DFT results

We ran r2SCAN on tetragonal rubidium tetrafluoroaluminate (RbAlF4) (P4/mbm) and found that its energy of formation is -3.65 eV per atom.
When rhombohedral Ca2Ir3O8 (R-3m) is calculated with r2SCAN, the energy of formation is -1.62 eV per atom.
When tetragonal Li6BeZrF12 (I41/amd) is calculated with r2SCAN, the energy of formation is -3.46 eV per atom.
When rhombohedral cadmium chloride (CdCl2) (R-3m) is calculated with r2SCAN+rVV10, the energy of formation is -1.43 eV per atom. In experiments on CdCl2 (R-3m), the formation enthalpy is -391.5 kJ/mol (298 K).
We ran r2SCAN+U on BaY2CoO5 (Pnma) and found that its energy of formation is -3.15 eV per atom.
When Li2PdP2O7 (Imma) is calculated with r2SCAN, the energy of formation is -2.15 eV per atom.
When Na2ThF6 (P321) is calculated with r2SCAN, the energy of formation is -3.84 eV per atom.
We ran r2SCAN on SrCa2WN4 (Pbca) and found that its energy of formation is -1.25 eV per atom.
We ran r2SCAN+U on trigonal MgFeIrO6 (P-31c) and found that its energy of formation is -1.42 eV per atom.
When Sr2SiSe2S2 (P21/m) is calculated with r2SCAN+rVV10, the energy of formation is -1.75 eV per atom.
When SrMnO3 (Pm-3m) is calculated with r2SCAN+U, the energy of formation is -2.51 eV per atom.
We ran r2SCAN on hexagonal thallium(I) arsenate (Tl3AsO4) (P63) and found that its energy of formation is -1.19 eV per atom.
We ran r2SCAN+rVV10 on Cu2BeSiTe4 (I-42m) and found that its energy of formation is -0.17 eV per atom.
When monoclinic Ca6Se5 (C2/m) is calculated with r2SCAN+rVV10, the energy of formation is -2.08 eV per atom.
We ran r2SCAN+U on ZnNiF6 (R-3) and found that its energy of formation is -1.96 eV per atom.
We ran r2SCAN on hexagonal EuCuSb (P63/mmc) and found that its energy of formation is -0.84 eV per atom.
We ran r2SCAN on LiBa2Fe2N3 (C2/c) and found that its energy of formation is -0.65 eV per atom.
When Cu2CdGeTe2S2 (Fmm2) is calculated with r2SCAN, the energy of formation is -0.32 eV per atom.
When orthorhombic Sr3ZrF10 (Cmcm) is calculated with r2SCAN, the energy of formation is -4.20 eV per atom.
When AgCrZrS4 (Imma) is calculated with r2SCAN, the energy of formation is -1.19 eV per atom.
We ran r2SCAN+rVV10 on orthorhombic K2CuVS4 (Fddd) and found that its energy of formation is -1.19 eV per atom.
When trigonal SrZnAsO (P-3m1) is calculated with r2SCAN, the energy of formation is -1.60 eV per atom.
We ran r2SCAN on orthorhombic YbRhIn2 (Cmcm) and found that its energy of formation is -0.67 eV per atom.
When Cu2MgSnSe4 (I-42m) is calculated with r2SCAN, the energy of formation is -0.62 eV per atom.